Calculated properties

[r2SCAN] Σ5 (210)[001] symmetric tilt coincidence-site-lattice boundary in CsCl-type NiAl with Ti occupying the Ni site, lowest-energy site, one solute atom per 0.73 nm²: shortest Ti–Ni interatomic distance involving the solute = 2.37 Å, shortest Ti–Al interatomic distance involving the solute = 2.60 Å, Hirshfeld-partitioned magnetic moment of solute Ti = 0.00 μ_B, Voronoi cell volume of the Ti solute = 13.5 Å^3